Calculated properties

Formula; Symmetry; System; Theory; Remark; Result
Mg6ZnS7; R-3m; -2.25% biaxial strain in the (0001) plane; PBEsol; -; calculated band gap 1.69 eV
PbSi2Ge3; C222; +3% biaxial strain in the (010) plane, other dimensions held; PBE; -; "mean distance to the nearest neighbour 2.545 Å; shortest distance from Pb to its first shell of neighbours 2.742 Å; longest distance from Pb to its first shell of neighbours 2.748 Å"
MoGa₄; Immm, no. 71; under 8 GPa pressure; revPBE; doubtful; density of states within about 0.2 eV of the Fermi level 0.170 states/eV per atom
PbSnO₂; -; free-standing 2D crystal; PBE; -; mean electron mass 0.52 m_e